Computed values

When LaPt4Cu (space group P-6m2, No. 187) is calculated with r²SCAN, the optical dielectric constant (real part, 633 nm) is -3.2 and the imaginary part of the dielectric constant at a wavelength of 633 nm is 23.

When Sr2AgAu4Zn3 (space group P-4m2, No. 115) is calculated with r²SCAN, the optical dielectric constant (real part, 633 nm) is -13 and the imaginary part of the dielectric constant at a wavelength of 633 nm is 15.

We ran r²SCAN on Y2Cu (space group Pnma, No. 62) and found that its optical dielectric constant (real part, 633 nm) is -3.0 and its imaginary part of the dielectric constant at a wavelength of 633 nm is 17.

We ran r²SCAN on Mg6Pd16Si7 (space group Fm-3m, No. 225) and found that its optical dielectric constant (real part, 633 nm) is -9.6 and its imaginary part of the dielectric constant at a wavelength of 633 nm is 15.